Crystal & Symmetry & Method & Result \\
\hline
Ti$_{4}$BN$_{2}$ & C2/m & DFT (r2SCAN) & mass density 4.76 g cm⁻³; E$_{hull}$ (compound itself excluded from the hull) 104 meV/atom; cohesive energy 6.29 eV per atom; density of states at the Fermi level 0.42 per eV per atom \\
InZn$_{2}$NaTe$_{4}$ & I$\bar{4}$2m & r2SCAN+rVV10 & mass density 4.99 g cm⁻³; E$_{hull}$ (compound itself excluded from the hull) 59 meV/atom; cohesive energy 2.72 eV per atom \\